formula; case; method; result
Co-doped monoclinic HfO2 (P21/c) with Co on 9.38% of cation sites and charge-compensating vacancies on 4.69% of O sites; no applied stress, one SQS realization with cell contents Hf29Co3O61; r²SCAN+rVV10; "CN_eff(Co) 5.6; mean interatomic distance from Co to its bonded neighbors 2.114 Å; CN_eff(Hf) 6.5; mean interatomic distance from Hf to its bonded neighbors 2.115 Å; CN_eff(O) 3.4; mean interatomic distance from O to its bonded neighbors 2.116 Å"
cobalt-doped HfO2 in the polar Pca2_1 phase, Co on 3.12% of cation sites with compensating V_O on 1.56% of O sites; no applied stress, one SQS realization with cell contents Hf31CoO63; r²SCAN+rVV10; "CN_eff(Co) 5.6; mean interatomic distance from Co to its bonded neighbors 2.114 Å; CN_eff(Hf) 6.7; mean interatomic distance from Hf to its bonded neighbors 2.128 Å; CN_eff(O) 3.4; mean interatomic distance from O to its bonded neighbors 2.127 Å"
polar orthorhombic (Pca21) ZrO2 with Co on 3.12% of the cation sites and compensating vacancies on 1.56% of the O sites; stress-free, one quasi-random Zr31CoO63 cell; r²SCAN+rVV10; "CN_eff(Co) 5.4; mean interatomic distance from Co to its bonded neighbors 2.109 Å; CN_eff(Zr) 6.7; mean interatomic distance from Zr to its bonded neighbors 2.143 Å; CN_eff(O) 3.4; mean interatomic distance from O to its bonded neighbors 2.141 Å"
non-polar orthorhombic Hf0.5Zr0.5O2 (space group Pbcn) doped with 3.12 cat.% Co and charge-balanced by oxygen vacancies on 1.56% of oxygen sites; no applied stress, one SQS realization with cell contents Zr16Hf15CoO63; r²SCAN+rVV10; "CN_eff(Co) 4.7; mean interatomic distance from Co to its bonded neighbors 2.050 Å; CN_eff(Hf) 5.8; mean interatomic distance from Hf to its bonded neighbors 2.081 Å; CN_eff(Zr) 5.6; mean interatomic distance from Zr to its bonded neighbors 2.089 Å"